Computed values

| compound | symmetry | theory | remark | enthalpy of mixing ΔH_mix from the P6/mmm end members TiB2 and TiGa2 [meV per atom] |
|---|---|---|---|---|
| TiGaB (titanium gallium boride) | #187 | PET-OMat-S (machine-learned potential) | doubtful: the cell and its end members may not have kept one structure | 406.7 |